First-principles data

Task: estimate the r²SCAN result for Mg2Pt2ZnSi in Ibam.
Answer: Pt-site V_zz -13.2 ×10²¹ V/m² and EFG asymmetry parameter η at the Pt site 0.11

Q: What does r²SCAN give for Pd5PtAg4 in P4/mmm?
A: The Pt-site V_zz is 0.49 ×10²¹ V/m² and the EFG asymmetry parameter η at the Pt site is 0.00.

Q: What does r²SCAN give for Co5Ni6Pt in Cmmm?
A: The Pt-site V_zz is 2.95 ×10²¹ V/m² and the EFG asymmetry parameter η at the Pt site is 0.42.

Q: What does r²SCAN+rVV10 give for NiIr3Sb12 in R-3?
A: The Ir-site V_zz is -3.73 ×10²¹ V/m² and the EFG asymmetry parameter η at the Ir site is 0.12.